KIrS2 [R-3m]
functional: mBEEF
remark: doubtful: it includes the strain energy of another functional's geometry
ΔEf: -0.73 eV atom⁻¹

ullmannite-type BiIrTe
functional: HSE06
remark: doubtful: it includes the strain energy of another functional's geometry
ΔEf: -0.40 eV atom⁻¹

CrRh [Cmmm]
functional: HSE06
remark: doubtful: it includes the strain energy of another functional's geometry
ΔEf: 0.49 eV atom⁻¹

tetragonal Rb2TeAt6 [#87]
functional: PBEsol
ΔEf: -0.83 eV atom⁻¹

Ba2YInAg2S2Se4 [C2/m]
functional: r2SCAN
ΔEf: -1.49 eV atom⁻¹

tetragonal IrHf4As [#124]
functional: PET-OMat-S (machine-learned potential)
ΔEf: -0.72 eV atom⁻¹

PtNiSi [P4/nmm]
functional: PBEsol
ΔEf: -0.71 eV atom⁻¹

orthorhombic Ru2BaGe2 [#70]
functional: MACE-MPA-0 (machine-learned potential)
ΔEf: -0.46 eV atom⁻¹

Sr2Ag [Pnma]
functional: r²SCAN+SOC
ΔEf: -0.18 eV atom⁻¹

monoclinic InCu6Y6Ge2 [#12]
functional: PBEsol
ΔEf: -0.46 eV atom⁻¹

rhombohedral Zr3Al4O12 [#148]
functional: HSE06
ΔEf: -3.30 eV atom⁻¹

rhombohedral ordered Mg0.25Cd0.25Zn0.5Te [#160]
functional: HSE06
ΔEf: -0.70 eV atom⁻¹

Ag4ZnCdAl2Te8 [C2]
functional: r²SCAN+D4
ΔEf: -0.31 eV atom⁻¹

monoclinic Co8BC3 [#12]
functional: HSE06
remark: doubtful
ΔEf: 0.34 eV atom⁻¹

tetragonal ZnTl2F4 [#139]
functional: WC
remark: doubtful: it includes the strain energy of another functional's geometry
ΔEf: -1.92 eV atom⁻¹

RhAsP [P21/c]
functional: rev-vdW-DF2
remark: doubtful: it includes the strain energy of another functional's geometry
ΔEf: -0.59 eV atom⁻¹

In3Bi3Se8 [R-3m]
functional: r2SCAN
ΔEf: -0.47 eV atom⁻¹

orthorhombic PbSn2InCo2 [#65]
functional: r²SCAN+rVV10
ΔEf: 0.14 eV atom⁻¹

orthorhombic tricobalt boride (Co3B) [#62]
functional: PBEsol
ΔEf: -0.22 eV atom⁻¹

monoclinic Rh3PdLa4 [#8]
functional: PBEsol
ΔEf: -0.71 eV atom⁻¹

tetragonal Zr8La [#139]
functional: PET-OMAD-S (machine-learned potential)
ΔEf: 0.10 eV atom⁻¹

triclinic ordered Hf0.5Ti0.5Te0.5SSe0.5 [#1]
functional: rev-vdW-DF2
ΔEf: -1.27 eV atom⁻¹

cubic AlZnPtRu [#216]
functional: TM
remark: doubtful: it includes the strain energy of another functional's geometry
ΔEf: -0.62 eV atom⁻¹

Ti3Mo2Co [P4/mmm]
functional: r2SCAN
ΔEf: -0.16 eV atom⁻¹